## Mg2PBr in R3m
PBE+D3(BJ) results
elastic stiffness constant C33: 36.48 GPa
elastic stiffness constant C44: 8.24 GPa
Hill-averaged Poisson ratio: 0.341

## Na2Se in P6_3/mmc, fixed Na2S cell
r²SCAN results
elastic stiffness constant C33: 50.02 GPa
elastic stiffness constant C44: 23.49 GPa